Computed values

LAK on r2SCAN geometries predicts that an O atom (bonded to 2 Ga and 1 Zn; 2.91 Å from the defect) at an O vacancy (charge 0; the missing O was bonded to 1 In, 1 Ga and 1 Zn; nearest metals Zn at 1.4 Å, Ga at 1.7 Å, In at 1.9 Å, Zn at 2.8 Å and Zn at 3.4 Å) in low-density amorphous structure of InGaZnO$_4$ at 5.53 grams per cubic centimetre (remark: such values missed their lab check; a learned potential made the glass) has a ¹⁷O QCC (C_Q) of 5.46 MHz.